Computed values

PBE0-D3(BJ) on r²SCAN+rVV10 geometries predicts that the reaction Si-N + H2O → Si-OH + H-N of one molecule with one Si-N bond in Si-rich hydrogenated amorphous silicon nitride (a-SiN:H, 13 at.% H, Si<sub>52</sub>N<sub>56</sub>H<sub>16</sub> supercell) (bond with min. E<sub>TS</sub> among those tested) (remark: barely checked against measurements; the glass is a bond-switching model; probably about 0.2 eV too low, to judge by coupled cluster on molecules) has an activation barrier (from the molecule's lowest state beside the bond) of 0.43 eV. rev-vdW-DF2//r²SCAN+rVV10 predicts that the ligand transfer F* + BCl3 → Cl* + BFCl2, which hands Cl to a top In atom (originally bonded to 3 O and 3 F) on surface-fluorinated bixbyite In<sub>2</sub>O<sub>3</sub>(111) (F coverage: 3.4 atoms/nm²) (periodic surface cell, 1.78 nm² in area) (remark: r2SCAN+rVV10 missed its lab check on barriers; a higher saddle may lie on the way; a lower path may exist; the barrier may be largely the molecule's release from another site) has an activation barrier (from the adsorbed state) of 1.36 eV, a transition-state energy (relative to the separated reactants) of -0.11 eV, a reverse barrier (from the adsorbed products) of 0.97 eV and an overall barrier (largest rise from any state to a later one, desorption included) of 1.36 eV. rev-vdW-DF2//r²SCAN+rVV10 predicts that the etch step (*Si)2(*SiCl)SiCl + HCl(g) → (*Si)2SiCl2 + *SiHCl (HCl breaking the Si-Si dimer bond; biaxially strained by +2%) on Si(100)-(2×1), with one Cl on each dimer atom (1.23 nm² cell) (remark: r2SCAN+rVV10 missed its lab check on barriers; a lower path may exist) has an activation barrier (from the adsorbed state) of 1.45 eV, a transition-state energy (relative to the separated reactants) of 1.31 eV, a reverse barrier of 1.60 eV and an overall barrier (largest rise from any state to a later one) of 1.45 eV. HSE06-D3(BJ)//r²SCAN+rVV10 gives the reaction Si (adatom) + Ge (top layer) → Si (top layer) + Ge (adatom) (an adatom's exchange into the top layer) on clean Ge(001) 2×1 (slab model with a 2.56 nm² lateral cell) (remark: not checked against measurements) an activation barrier of 0.61 eV and a reverse barrier of 0.75 eV. HSE06-D3(BJ)//r²SCAN+rVV10 predicts that the etch step (*O)SiF3 + HCl(g) → *OH + SiClF3(g) (HCl breaking the last Si-O back bond; once the site has reacted with 1 HF) on F-covered SiO<sub>2</sub>(0001) (α-quartz, 9.7 F/nm²) (simulation box with 1.44 nm² in-plane area) (remark: r2SCAN+rVV10 missed its lab check on barriers; a higher saddle may lie on the way) has an activation barrier (from the adsorbed state) of 1.69 eV, a transition-state energy (relative to the separated reactants) of 1.48 eV, a reverse barrier (from the adsorbed products) of 1.53 eV and an overall barrier (largest rise from any state to a later one, desorption included) of 1.69 eV. RPBE//r²SCAN+rVV10 gives the reaction O-H* + O-AlMe(OiPr)* → (O)2Al(OiPr)* + CH4 (later ligand exchange; following O-H* + AlMe2(OiPr) → O-AlMe(OiPr)* + CH4; the grafted Al is bonded to one O and one OH of the surface) on hydroxylated α-Al2O3(0001), with 15.3 bridging OH per nm² (1.37 nm² cell) (remark: r2SCAN+rVV10 missed its lab check on barriers) an activation barrier of 1.02 eV and a reverse barrier (from the adsorbed products) of 1.97 eV. rev-vdW-DF2//r²SCAN+rVV10 gives the reaction C5H13O2Si* + H* → C3H8 + C2H6O2Si* at a full inhibitor layer of trimethoxy(propyl)silane (bound by Si(nPr)(OMe)3 + H* → SiC5H13O2* + CH4O; 1.8 per nm²) on TiN(111), with a full layer of O in the places of the next N, and H on one O in three (1.62 nm² cell) (remark: r2SCAN+rVV10 missed its lab check on layers' densities and losses; a higher saddle may lie on the way) an activation barrier of 1.85 eV. optB88-vdW//r²SCAN+rVV10 predicts that the reaction O-H* + Hf(NEtMe)4 → O-Hf(NEtMe)3* + HNEtMe (Hf(NEtMe)4 = tetrakis(ethylmethylamido)hafnium) at a full inhibitor layer of aniline (bound by aniline + OH* → C6H6N* + H2O; 4.2 per nm²), less one molecule per cell, on OH-terminated amorphous HfO<sub>2</sub> (6.7 OH nm⁻²) (1.19 nm² of surface per supercell) (remark: not checked against measurements; a surface atom is drawn up, over an unknown barrier; an unconfirmed saddle; crowded by its periodic images; one patch of a glass that a learned potential made) has an activation barrier (from the adsorbed state) of 0.96 eV. r²SCAN+rVV10 gives the reaction In (second layer) + Ge (top layer) → In (top layer) + Ge (second layer) (direct exchange between the top two layers; the two bonded atoms swap places directly, with no adatom or vacancy to help) on clean Ge(001)-2×1 (2.56 nm² cell) (remark: not checked against measurements) an activation barrier (from an intermediate) of 0.86 eV, a reverse barrier of 1.34 eV and an overall barrier (largest rise from any state to a later one) of 0.86 eV. r²SCAN+rVV10 predicts that the reaction H* + H* → H2(g) (recombinative desorption) at the two atoms of one dimer (Ge-H and Sn-H) on H-covered Ge(001)-2×1 (2.56 nm² cell) (remark: this method missed its lab check on barriers; a higher saddle may lie on the way; the surface rearranged as it relaxed) has an activation barrier of 1.81 eV and a reverse barrier (from the adsorbed products) of 0.84 eV. rev-vdW-DF2//r²SCAN+rVV10 gives the reaction Zr(NMe2)4 → ZrC8H24N4* (in which the surface's N-Si bond parts; Zr(NMe2)4 = tetrakis(dimethylamido)zirconium) on amorphous Si3N4 with 4.3 NH2 and 4.3 NH per nm² (1.16 nm² cell) (remark: r2SCAN+rVV10 missed its lab check on barriers; its edge-sharing tetrahedra may be unusually reactive; one patch of a glass that a learned potential made; the slab has a lower form) an activation barrier (from the adsorbed state) of 1.27 eV and a transition-state energy (relative to the separated reactants) of 0.29 eV. RPBE//r²SCAN+rVV10 gives the reaction SiHCl(g) + H* → SiH2Cl* (insertion in a surface bond) at a surface Si atom on 4H-SiC (11-20) surface with all dangling bonds capped by H (slab model with a 1.07 nm² lateral cell) (remark: not checked against measurements) an activation barrier (from the adsorbed state) of 0.45 eV, a transition-state energy (relative to the separated reactants) of 0.24 eV and a reverse barrier of 1.61 eV. RPBE//r²SCAN+rVV10 predicts that the reaction Al (adatom) + Si (top layer) → Al (top layer) + Si (adatom) (an adatom's exchange into the top layer) on clean Si(001)-2×1 with −1.5% in-plane biaxial strain (slab model with a 2.29 nm² lateral cell) (remark: not checked against measurements; a lower path may exist) has an activation barrier of 1.43 eV and a reverse barrier (from an intermediate) of 1.02 eV. r²SCAN+rVV10 predicts that the reaction C5H9O2* + H2O → tBuCOOH + OH* at a full inhibitor layer of pivalic acid (bound by tBuCOOH → C5H9O2* + ½ H2; 3.4 per nm²) on bare Cu(111) surface (1.48 nm² of surface per supercell) (remark: this method missed its lab check on layers' densities and losses; a higher saddle may lie on the way) has an activation barrier (from the adsorbed state) of 0.84 eV and a transition-state energy (relative to the separated reactants) of -0.35 eV. RPBE//r²SCAN+rVV10 predicts that the etch step (*Ge)3GeF + HF(g) → (*Ge)2GeF2 + *GeH (HF breaking the Ge-Ge back bond) on Ge(111), with one H on each top Ge atom (1.25 nm² cell) (remark: r2SCAN+rVV10 missed its lab check on barriers) has an activation barrier (from the adsorbed state) of 2.12 eV, a transition-state energy (relative to the separated reactants) of 1.94 eV and a reverse barrier of 1.21 eV. r²SCAN+rVV10 gives the reaction SiMe3(NMe2) → SiMe3* + NMe2* (dissociative adsorption) on Mo(110), with half a layer of O in threefold hollows (2×1) (1.12 nm² cell) (remark: this method missed its lab check on barriers) an activation barrier (from the adsorbed state) of 0.52 eV, a transition-state energy (relative to the separated reactants) of -0.35 eV, a reverse barrier of 1.35 eV and an overall barrier (largest rise from any state to a later one) of 0.52 eV. RPBE//r²SCAN+rVV10 predicts that the reaction O-H* + Hf(NEtMe)4 → O-Hf(NEtMe)3* + HNEtMe (first ligand exchange) on hexagonal La<sub>2</sub>O<sub>3</sub>(0001) hydroxylated to 10.0 OH/nm² (slab model with a 1.20 nm² lateral cell) (remark: r2SCAN+rVV10 missed its lab check on barriers; crowded by its periodic images) has an activation barrier (from the adsorbed state) of 0.42 eV, a transition-state energy (relative to the separated reactants) of 1.65 eV and a reverse barrier (from the adsorbed products) of 1.25 eV. HSE06-D3(BJ)//r²SCAN+rVV10 gives the etch step HF(g) → F (on 1 Ga) + H (on 1 O) (HF splitting its H-F bond, starting over Ga and O) on fluorinated β-Ga2O3(010), with 2.9 terminal F and 8.7 bridging F per nm² (simulation box with 1.37 nm² in-plane area) (remark: not checked against measurements; a higher saddle may lie on the way; the surface is metastable, as it has a lower form) an activation barrier (from the adsorbed state) of 1.07 eV, a transition-state energy (relative to the separated reactants) of -0.11 eV and a reverse barrier of 0.27 eV. RPBE//r²SCAN+rVV10 gives the etch step CH3Cl(g) → CH3 (on 1 O) + Cl (on 2 Zn) (CH3Cl breaking its C-Cl bond) on pristine amorphous InGaZnO<sub>4</sub> surface (periodic surface cell, 1.16 nm² in area) (remark: not checked against measurements; one patch of a glass that a learned potential made) an activation barrier (from the adsorbed state) of 0.72 eV, a transition-state energy (relative to the separated reactants) of 0.42 eV and a reverse barrier of 1.83 eV. PBE0-D3(BJ) on r²SCAN+rVV10 geometries predicts that the reaction Zr-O + H2 → Zr-H + H-O of one molecule with one Zr-O bond in ZrO<sub>2</sub> in non-crystalline form (bond with min. E<sub>TS</sub> among those tested) (remark: barely checked against measurements; a learned potential made the glass; probably about 0.2 eV too low, to judge by coupled cluster on molecules; the search is unsure in glasses with a metal; the attacked bond doesn't fully break; a higher saddle may lie on the way) has an activation barrier (from the molecule's lowest state beside the bond) of 0.41 eV. HSE06-D3(BJ)//r²SCAN+rVV10 predicts that the reaction Al(CH3)3(g) + NH2* → NH(Al(CH3)2)* + CH4(g) (exchange with a surface group; the two bonds swap partners) at a surface In atom on otherwise H-covered InN(0001) (H on three top atoms in four, a neighbouring In bears H, 1.30 nm² cell) (remark: not checked against measurements; other bonds change too; the surface rearranged as it relaxed) has an activation barrier (from the start of the path) of 1.84 eV, a transition-state energy (relative to the separated reactants) of -0.31 eV and a reverse barrier (from the adsorbed products) of 1.19 eV. rev-vdW-DF2//r²SCAN+rVV10 predicts that the reaction AlMe2(OiPr) → C5H12AlO* + H* (by C-H scission; AlMe2(OiPr) = isopropoxodimethylaluminium) on bare Co(0001) (0.84 nm² cell) (remark: r2SCAN+rVV10 missed its lab check on barriers) has an activation barrier (from the adsorbed state) of 0.22 eV and a transition-state energy (relative to the separated reactants) of -1.33 eV. r²SCAN+rVV10 predicts that the reaction Hf(NEtMe)4 → C12H31HfN4* + H* (by C-H scission; Hf(NEtMe)4 = tetrakis(ethylmethylamido)hafnium) on bare Ru(0001) surface (1.01 nm² of surface per supercell) (remark: this method missed its lab check on barriers; crowded by its periodic images) has an activation barrier (from the adsorbed state) of 0.40 eV and a transition-state energy (relative to the separated reactants) of -3.46 eV. HSE06-D3(BJ)//r²SCAN+rVV10 predicts that the etch step *PH + HI(g) → I (on 1 P) + *PH-H (HI splitting its H-I bond) on InP(100)-(2×2), ending in P dimers with one H each (periodic surface cell, 1.39 nm² in area) (remark: not checked against measurements; a lower path may exist) has an activation barrier (from the adsorbed state) of 1.04 eV, a transition-state energy (relative to the separated reactants) of 0.61 eV and a reverse barrier of 0.07 eV.